Calculated properties

* Cl in place of one N atom 4.8 Å below the N-terminated ε-TaN(10-11) surface: rev-vdW-DF2 (remark: this method missed its lab check on pure metals) substitution energy (Cl taken from gaseous HCl minus ½ H2, N returned to gaseous NH3 minus 3/2 H2) 5.69 eV
* hcp Ru(0001) / Sc-terminated CrB-type ScSi(010) junction, stack given from the bottom up, 9/4 in-plane cell matching, maximum strain 2.1%, parallel close-packed rows: PBEsol + Landauer transport (remark: the same calculation in r2SCAN missed its lab check on sharp joins of pure metals; an idealized interface; a lower structure may exist) areal resistance 3.60 fΩ m², average reflection probability R for electrons incident from the lower Ru side 89.1 %, mean electron reflection probability for incidence from the upper ScSi 42.7 %, Landauer G/A 0.1831 ×10¹⁵ S/m²
* gaseous vinyltrimethylsilane (SiMe3(vinyl)), C atom (bonded to 3 H and Si; one of 3 alike), isolated molecule: RPBE ΔSCF on r²SCAN+rVV10 geometries binding energy E<sub>b</sub> of the carbon 1s level with respect to the vacuum level on a scale anchored to one measured peak 289.71 eV, C 1s binding energy shift relative to C bonded to 4 H in gas-phase CH<sub>4</sub> -1.13 eV
* (0001)-oriented β-Si<sub>3</sub>N<sub>4</sub> covered by NH<sub>2</sub> and NH species at respective areal densities of 6.0 and 6.0 per nm², etch step (*N)2(*NH)SiBr + HF(g) + H2O(g) → (*N)2SiBrF···*NH2 + H2O(g) (HF adding across the Si-N back bond (to *NH), with H2O as the proton's relay), supercell cross-section 1.50 nm²: HSE06-D3(BJ)//r²SCAN+rVV10 with a CCSD(T) cluster correction (remark: not checked against measurements) simultaneous adsorption energy of both reactant molecules (below zero when bound) -1.03 eV
* AlNi (space group Pm-3m), shear plane (110), shear direction [1-11], remaining stresses zero: DFT-r2SCAN ρv² of the slowest elastic wave under 28.9% shear strain 11.3 GPa
* Cu (space group Fm-3m), free-standing 1.27 nm diameter [111] nanowire, 69 atoms per repeat, 300 K, current along the wire: DFT-r2SCAN (remark: not checked against measurements) ballistic conductance 10.7 G₀, area-normalized ballistic conductance 0.649 ×10¹⁵ S/m², ballistic conductance per area normalized to the bulk value 0.580, electrical conductivity normalized to the bulk value for the same constant relaxation time 0.285
* a-InGaZnO<sub>4</sub>, In atom (bonded to 6 O; 2.44 Å from the defect) at interstitial H (charge +1; as a hydroxyl; nearest metals In at 2.4 Å, Zn at 2.5 Å, Zn at 2.6 Å, In at 2.6 Å and Ga at 2.7 Å): DFT-r2SCAN (remark: such values missed their lab check, which had only other elements; a learned potential made the glass) ¹¹⁵In quadrupole coupling C_Q (eQV_zz/h) -180 MHz, asymmetry parameter η of the electric field gradient tensor 0.46
* wurtzite ZnO (space group P6<sub>3</sub>mc), silicon replacing zinc (SiZn), defects of charge +2 at 1×10²⁰ cm⁻³, no scattering by free electrons or holes, mean over crystal directions: r²SCAN + T-matrix and Boltzmann transport (remark: this method missed its lab check on dopants that give free carriers; the defect's scattering is probably a little low) κ<sub>L</sub> (300 K, boundary MFP 20 nm) 8.81 W/(m·K), κ<sub>L</sub> (300 K, boundary MFP 100 nm) 15.8 W/(m·K), κ<sub>L</sub> (300 K, boundary MFP 1000 nm) 25.2 W/(m·K)
* InP (space group F-43m), intrinsic stacking fault (ISF) on (111), 3% tensile strain normal to the plane, including the work done against the constant normal stress, periodic repeat of 49 Å: TASK on r²SCAN geometries (remark: not checked against measurements; a shift away from the gap comes only from the repetition) computed band-gap shrinkage -0.004 eV, ΔE<sub>v</sub> relative to the perfect crystal 0.006 eV, conduction-band-edge shift with respect to the defect-free crystal, ΔE<sub>CBM</sub> 0.010 eV
* diamond cubic Si (space group Fd-3m), gold–hydrogen defect pair (Au<sub>Si</sub>–H<sub>i</sub>), charge +1, C1 symmetry, local vibrational mode: the highest of 2, mainly a stretch of Au-H: DFT-r2SCAN (remark: a nearby empty level may soften the modes too much) H→D isotope shift of the defect's harmonic vibrational frequency -439.3 cm-1, ν(H)/ν(D) (harmonic, H → D at the defect) 1.409
* NiSi(101) surface (space group Pnma), MnP-type structure, axes b < a < c, 18.8 Å slab, relaxed in the 1×1 cell, cut between atomic planes 0.71 Å apart, with Si outermost on both sides, for the Ni atom 1.95 Å below the outermost atom: DFT-r2SCAN outward displacement from the ideal bulk position 0.01 angstrom, lateral displacement relative to the bulk-terminated position 0.01 angstrom, QTAIM atomic charge -0.60 e, d<sub>min</sub>(Ni-Si) 2.232 angstrom
* 3C-SiC (space group F-43m), calcium replacing carbon (CaC), q = +3, S = 1/2, Ca relaxed off-site, no electron-phonon scattering, defect density 1e20 cm⁻³, RTA at 300 K: r²SCAN + T-matrix and Boltzmann transport (remark: this method missed its lab check on dopants that give free carriers; the defect's scattering is probably a little low; leaves out scattering by the defect's spin or reorientation; may not be converged in the phonon mesh) phonon frequency at 50% thermal conductivity accumulation 1.9 THz, phonon mean free path at 50% cumulative thermal conductivity 3900 nm
* bare Ru(0001) versus amorphous Si3N4 with 4.3 F and 4.3 NH per nm², initial uptake of RuO4 with no inhibitor, precursor at 10 Pa: transition-state theory on r²SCAN+rVV10 (no better than guessing on published processes) (remark: this method missed its lab check on sticking probabilities; first steps on ideal surfaces, not a film's selectivity; one patch of a glass that a learned potential made; the slab has a lower form; this approach missed its lab check on selectivity; uptake on Ru(0001) may be too high; uptake on fluorinated Si3N4 may be too high) log10 of the uptake rate on Ru(0001) over that on fluorinated Si3N4 (150 °C) 10.7, log10 of the uptake rate on Ru(0001) over that on fluorinated Si3N4 (250 °C) 9.5, log10 of the uptake rate on Ru(0001) over that on fluorinated Si3N4 (350 °C) 8.6
* a-InGaZnO (In:Ga:Zn = 4:1:1), Zn atom (bonded to 4 O; 3.70 Å from the defect) at an O vacancy (charge +2; the missing O was bonded to 1 In, 1 Ga and 2 Zn; nearest metals In at 2.3 Å, Zn at 2.4 Å, Zn at 2.5 Å, Ga at 3.1 Å and Zn at 3.2 Å): DFT-r2SCAN (remark: not checked against measurements; a learned potential made the glass; includes a lasting rearrangement of the glass; without the cell's charged background, about 0.2 eV higher per unit of positive charge; with the core hole its sign may differ) initial-state contribution to the Zn 1s binding energy shift from the average over Zn atoms in the defect-free film -0.41 eV, Zn 1s binding energy shift without final-state effects, relative to the same atom in the absence of the defect -0.14 eV
* diamond (C), substitutional niobium (NbC): r²SCAN with HSE06 band edges zero-phonon line energy E<sub>ZPL</sub> for capture of an electron by the defect with charge +1 2.76 eV, reorganization energy for electron capture by the q = +1 defect 0.64 eV, average phonon energy for electron capture in charge state +1 52 meV, classical CC-diagram barrier to nonradiative electron trapping by a defect of charge +1 1.74 eV, emission bandwidth at 300 K for electron capture by a center of charge +1 0.49 eV
* shandite Pb<sub>2</sub>Ni<sub>3</sub>S<sub>2</sub>, DFT-r2SCAN optimised crystal structure: r²SCAN + Boltzmann transport with a constant relaxation time (remark: this method missed its lab check on Hall coefficients for a constant mean free path) low-field Hall coefficient R<sub>0</sub> for H ∥ a at T = 295 K -20.6 ×10⁻¹⁰ m³/C, low-field ordinary Hall coefficient R<sub>H</sub> at 295 K for B ∥ c -28.2 ×10⁻¹⁰ m³/C, ordinary R<sub>H</sub> at 295 K (low-field limit, directional average, negative if electron-like) -23.1 ×10⁻¹⁰ m³/C